| compound | symmetry | case | method | remark | result | expt. |
|---|---|---|---|---|---|---|
| BiMoO3 | P21/c | - | r²SCAN+rVV10 | - | total magnetic moment per atom 0.00 μB/atom | - |
| Bi2Ge2S5 | P-1 | - | r²SCAN+rVV10 | - | ΔE_f -0.34 eV per atom | - |
| Y3MnO6 | C2/c | - | r²SCAN+U | - | ρ_calc 5.30 g cm⁻³; ΔE vs. competing phases 48 meV per atom | - |
| Hf3ZrCrFeAl6 | Pm | - | r2SCAN | - | volume 17.0 Å³ per atom | - |
| Ba2GaO3 | C2/m | - | r2SCAN | - | ΔE_f -2.41 eV per atom | - |
| full-Heusler Fe2TaGa | - | - | r2SCAN | - | maximum on-site magnetic moment 1.99 Bohr magnetons; magnetisation μ_0M 0.00 T; magnitude of the spin polarisation P at the Fermi energy 0.00 %; energy change from FM to the most stable non-FM ordering -14 meV per magnetic atom | - |
| PtSi | P213 | - | r2SCAN | - | ρ_calc 12.35 g cm⁻³; ΔE vs. competing phases 237 meV per atom; cohesive energy 5.63 eV per atom; electronic density of states at the Fermi level N(E_F) 0.11 per eV per atom | PtSi (MnP type, Pnma): density = 12.394 g/cm³ (X-ray density) |
| FeAgAl2 | Fm-3m | - | r2SCAN | - | maximum on-site magnetic moment 2.05 Bohr magnetons; magnetisation μ_0M 0.00 T; magnitude of the spin polarisation P at the Fermi energy 0.00 %; energy change from FM to the most stable non-FM ordering -62 meV per magnetic atom | - |
| NaInTe2 | I-42d | - | r²SCAN+rVV10 | - | total magnetic moment per atom 0.00 μB/atom | - |
| SrGa2BiAs | Pm | - | r²SCAN+rVV10 | - | volume 26.1 Å³ per atom | - |
| LiPaUO6 | P321 | - | r2SCAN | - | ρ_calc 7.99 g cm⁻³; ΔE vs. competing phases 29 meV per atom; cohesive energy 6.71 eV per atom | - |
| RhRu2O6 | P42/mnm | - | r2SCAN | - | ΔE_f -1.14 eV per atom | - |
| Zr5B3 | I4/mcm | - | r2SCAN | - | ρ_calc 6.41 g cm⁻³; ΔE vs. competing phases 233 meV per atom; cohesive energy 6.24 eV per atom; electronic density of states at the Fermi level N(E_F) 0.78 per eV per atom | - |
| NaMnFe3W2O12 | R3 | - | r²SCAN+U | - | maximum on-site magnetic moment 4.24 Bohr magnetons; magnetisation μ_0M 0.00 T; energy change from FM to the most stable non-FM ordering -185 meV per magnetic atom | - |
| Cr2Ge | Pnma | - | r2SCAN | - | ρ_calc 6.69 g cm⁻³; ΔE vs. competing phases -7 meV per atom; cohesive energy 3.63 eV per atom; electronic density of states at the Fermi level N(E_F) 0.43 per eV per atom | - |
| HgCd4Te5 | R3m | - | HSE06+D3 | - | ΔE_f -0.41 eV per atom | - |
| Cr6GaGe | Pm-3 | - | r2SCAN | - | ΔE_f 0.03 eV per atom | - |
| BeGa2SiN4 | Pc | - | r2SCAN | - | volume 9.9 Å³ per atom | - |
| Zn3AlCrN4 | Pmn21 | - | r2SCAN | the magnetic order is undecided | maximum on-site magnetic moment 0.92 Bohr magnetons; magnetisation μ_0M 0.11 T; magnitude of the spin polarisation P at the Fermi energy 85 %; energy change from FM to the most stable non-FM ordering 0.0 meV per magnetic atom | - |
| Ag2GaBO4 | P21/c | - | r2SCAN | - | ΔE_f -1.49 eV per atom | - |
| Cu22BeAl4 | F-43m | - | r2SCAN | - | shear modulus G 54 GPa; Young's modulus E 145 GPa | - |
| La2Ti2O7 | Cmc21 | - | the RPA on formation and cohesion (on r²SCAN's orbitals) | from hcp Ti | compound formation energy from RPA total energies -3.53 eV per atom | - |
| Lu3MgZrN5 | Cm | (101) surface | r2SCAN | - | surface energy 1.32 J/m2 | - |
| W3Re5C8 | P-6m2 | - | r2SCAN | - | calculated bandgap energy 0.00 eV | - |
| MnFe3B2 | Pmmn | - | r2SCAN | - | volume 9.4 Å³ per atom | - |
| alpha-quartz germanium(IV) oxide | P3121 | no spin | r2SCAN | - | ΔE_f -1.76 eV per atom | GeO2 (hexagonal, P3121): formation enthalpy = -551 kJ/mol, or -1.904 eV/atom (298 K) |
| K3MgHf2Ti2Te10 | P-1 | double counting: fixed, bands: r2scan, kelvin: 600 | r²SCAN+DMFT at 600 K with a fixed double counting | - | percentage of magnetic-ion-derived states at the poorer edge of the DMFT gap E_g, reported as 0 if E_g is zero or set by a wide band 0.00 % | - |
| KNa2BiO4 | P2/c | - | HSE06 | - | calculated E_g (direct) 2.62 eV; calculated E_g (with SOC) 2.58 eV | - |
| Co2VO5 | C2/c | - | r²SCAN+U | - | ΔE_f -1.68 eV per atom | - |
| Ba5CuC2O2 | P2/m | - | r2SCAN | - | ρ_calc 4.13 g cm⁻³; ΔE vs. competing phases 47 meV per atom; cohesive energy 4.61 eV per atom; electronic density of states at the Fermi level N(E_F) 0.32 per eV per atom | - |
| ordered CdSb0.5As0.5 | Pca21 | (100) surface | r²SCAN+rVV10 | - | surface energy 0.62 J/m2 | - |
| SrMo2Tc2O8 | P1 | no spin | r2SCAN | - | calculated E_g (direct) 1.25 eV | - |